First-principles data

KYCl2Br2 (R3m) | r2SCAN meta-GGA (remark: doubtful) | effective mass of electrons 2.78 m₀
SrSn2Te3 (Immm) | HSE06 hybrid DFT | calculated E_g^dir 0.990 eV